Computed values

| compound | system | functional | remark | result |
|---|---|---|---|---|
| hydroxylated (0001) surface of α-Al$_{2}$O$_{3}$ with a bridging OH density of 15.3 nm⁻² | reaction O-H* + O-TiCl3* → (O)2TiCl2* + HCl (later ligand exchange; following O-H* + TiCl4 → O-TiCl3* + HCl; the grafted Ti is bonded to one O and two OH of the surface), slab model with a 1.37 nm² lateral cell | transition-state theory on RPBE//r2SCAN+rVV10 | r2SCAN+rVV10 missed its lab check on barriers; the products lie above the transition state | log10 of the rate constant in s⁻¹ at 100 °C 1.9; log10 of the rate constant in s⁻¹ at 200 °C 4.2; log10 of the rate constant in s⁻¹ at 300 °C 5.8; log10 of the rate constant in s⁻¹ at 400 °C 6.8 |
| Cl in place of one Ti atom 2.2 Å below the TiN(100) surface | Cl moves off-site on relaxation | BEEF-vdW on rescaled rev-vdW-DF2 geometries | the same calculation in rev-vdW-DF2 missed its lab check on pure metals; metastable, as the impurity lies over 1 eV lower away from the site | incorporation energy of Cl in place of Ti (Cl supplied by gaseous HCl minus ½ H$_{2}$, displaced atom going to crystalline Ti) 9.33 eV |
| CCCC(CF)O_ads → CCCC(C)O_ads + F_ads on aluminum-terminated theta-phase CuAl$_{2}$(001) | - | rev-vdW-DF2 | not checked against measurements; the surface itself rearranges | energy change of the surface reaction, each species adsorbed on its own -2.14 eV |
| elementary step CH$_{3}$C(CH)CH$_{3}$* + * → CH$_{3}$C(C)CH$_{3}$* + H* on Ru(10$\bar{1}$1) | - | RPBE//rev-vdW-DF2 | not checked against measurements | energy change of the surface reaction, each species adsorbed on its own -0.57 eV |